{"compound": "GaGe2Sb", "space_group": "I-42d", "method": "HSE06 hybrid DFT", "remark": "doubtful: it includes the strain energy of another functional's geometry", "formation enthalpy [eV per atom]": -0.01}
{"compound": "HfPtS4", "space_group": "C2/m", "system": "2D form, 1L", "method": "DFT-LDA", "formation enthalpy [eV per atom]": -1.11}
{"compound": "Ti4TaRu3Cu2", "space_group": "R3m", "method": "HSE06 hybrid DFT", "remark": "doubtful: it includes the strain energy of another functional's geometry", "formation enthalpy [eV per atom]": -0.51}
{"compound": "TaNbCrRu", "space_group": "P4mm", "method": "HSE06 hybrid DFT", "remark": "doubtful: it includes the strain energy of another functional's geometry", "formation enthalpy [eV per atom]": -0.17}
{"compound": "Sr2RhCoSi2", "space_group": "P-4m2", "method": "DFT-LDA", "remark": "doubtful: it includes the strain energy of another functional's geometry", "formation enthalpy [eV per atom]": -0.64}
{"compound": "HfTiGe4", "space_group": "Amm2", "method": "PET-MAD-S 1.6 (machine-learned potential)", "formation enthalpy [eV per atom]": -0.44}
{"compound": "Al7P4Sb3", "space_group": "R3", "method": "DFT (PBEsol)", "formation enthalpy [eV per atom]": -0.34}
{"compound": "ZrMnGe2", "space_group": "P4/nmm", "method": "DFT (PBEsol)", "formation enthalpy [eV per atom]": -0.56}
{"compound": "HfTaSe2Te2", "space_group": "C2/m", "method": "SevenNet-0 (machine-learned potential)", "remark": "doubtful: it includes the strain energy of another functional's geometry", "formation enthalpy [eV per atom]": -0.81}
{"compound": "Mg2HgZn2Se5", "space_group": "R3m", "method": "PET-OMat-S (machine-learned potential)", "formation enthalpy [eV per atom]": -0.80}
{"compound": "Cd2Si2PAs3", "space_group": "C2", "method": "DFT-LDA", "formation enthalpy [eV per atom]": -0.12}
{"compound": "RuPtNi3Al5", "space_group": "P4mm", "method": "vdW-DF2", "remark": "doubtful: it includes the strain energy of another functional's geometry", "formation enthalpy [eV per atom]": -0.67}